{"compound": "C16H14Br2N2O2", "space_group": "P21/c", "method": "r2SCAN+rVV10", "electrons per atom (filled shells, N 2p)": 3.7, "band centre from the valence band top (filled shells, N 2p) [eV]": -5.85, "electrons per atom (filled shells, Br 4p)": 5.0, "band centre from the valence band top (filled shells, Br 4p) [eV]": -2.29}
{"compound": "SrAg2SnS4", "space_group": "I222", "method": "r²SCAN", "electrons per atom (filled shells, Ag 4d)": 9.8, "band centre from the valence band top (filled shells, Ag 4d) [eV]": -4.27, "electrons per atom (filled shells, Sn 5s)": 1.2, "band centre from the valence band top (filled shells, Sn 5s) [eV]": -9.81, "electrons per atom (filled shells, Sn 5p)": 2.0, "electrons per atom (filled shells, S 3p)": 4.9}
{"compound": "NaNiAsO4", "space_group": "R-3", "method": "r2SCAN+U", "electrons per atom (filled shells, Ni 3d)": 8.2, "band centre from the valence band top (filled shells, Ni 3d) [eV]": -2.24, "electrons per atom (filled shells, As 4s)": 0.5, "band centre from the valence band top (filled shells, As 4s) [eV]": -8.71, "electrons per atom (filled shells, As 4p)": 1.2, "band centre from the valence band top (filled shells, As 4p) [eV]": -4.83}
{"compound": "C2H7N4SBr", "space_group": "P-1", "method": "r2SCAN+rVV10", "electrons per atom (filled shells, S 3p)": 4.4, "band centre from the valence band top (filled shells, S 3p) [eV]": -1.35, "electrons per atom (filled shells, Br 4p)": 5.7, "band centre from the valence band top (filled shells, Br 4p) [eV]": -0.76}
{"compound": "Cu", "space_group": "R-3m", "method": "r²SCAN", "electrons per atom (filled shells, Cu 3d)": 9.8, "band centre from the Fermi level (filled shells, Cu 3d) [eV]": -3.01}
{"compound": "La3In2Al2", "space_group": "C2/m", "method": "r²SCAN", "electrons per atom (filled shells, La 5d)": 2.1, "band centre from the Fermi level (filled shells, La 5d) [eV]": -1.42, "electrons per atom (filled shells, La 4f)": 0.1, "band centre from the Fermi level (filled shells, La 4f) [eV]": -1.10, "electrons per atom (filled shells, In 5s)": 1.2, "band centre from the Fermi level (filled shells, In 5s) [eV]": -5.36}
{"compound": "CuIn2S3Cl", "space_group": "R-3m", "method": "r²SCAN", "electrons per atom (filled shells, Cu 3d)": 9.7, "band centre from the valence band top (filled shells, Cu 3d) [eV]": -1.29, "electrons per atom (filled shells, In 5s)": 0.9, "band centre from the valence band top (filled shells, In 5s) [eV]": -6.36, "electrons per atom (filled shells, In 5p)": 1.5, "electrons per atom (filled shells, S 3p)": 4.7}
{"compound": "Mn3O4(OH)2", "space_group": "C2/m", "method": "r2SCAN+U", "electrons per atom (filled shells, Mn 3d)": 4.9, "band centre from the valence band top (filled shells, Mn 3d) [eV]": -3.91, "electrons per atom (filled shells, O 2p)": 5.0, "band centre from the valence band top (filled shells, O 2p) [eV]": -3.83, "electrons per atom (filled shells, H 1s)": 0.3, "band centre from the valence band top (filled shells, H 1s) [eV]": -7.33}
{"compound": "Ta2RuPtSn2", "space_group": "I-42d", "method": "r²SCAN", "electrons per atom (filled shells, Sn 5s)": 1.3, "band centre from the valence band top (filled shells, Sn 5s) [eV]": -7.78, "electrons per atom (filled shells, Sn 5p)": 3.0, "band centre from the valence band top (filled shells, Sn 5p) [eV]": -2.88}
{"compound": "La2Ni2Pd5In", "space_group": "P4/mbm", "method": "r²SCAN", "electrons per atom (filled shells, La 5d)": 2.2, "band centre from the Fermi level (filled shells, La 5d) [eV]": -2.95, "electrons per atom (filled shells, La 4f)": 0.2, "band centre from the Fermi level (filled shells, La 4f) [eV]": -2.01, "electrons per atom (filled shells, Ni 3d)": 8.9, "band centre from the Fermi level (filled shells, Ni 3d) [eV]": -1.40}
{"compound": "Pb2AuNpO8", "space_group": "C2/m", "method": "r²SCAN", "electrons per atom (filled shells, Np 6d)": 1.6, "band centre from the Fermi level (filled shells, Np 6d) [eV]": -4.43, "electrons per atom (filled shells, Np 5f)": 3.7, "band centre from the Fermi level (filled shells, Np 5f) [eV]": -2.23, "electrons per atom (filled shells, O 2p)": 4.7, "band centre from the Fermi level (filled shells, O 2p) [eV]": -3.45}
{"compound": "Na4Pd3O8", "space_group": "R-3m", "method": "r²SCAN", "electrons per atom (filled shells, Pd 4d)": 7.9, "band centre from the valence band top (filled shells, Pd 4d) [eV]": -3.87, "electrons per atom (filled shells, O 2p)": 4.9, "band centre from the valence band top (filled shells, O 2p) [eV]": -2.89}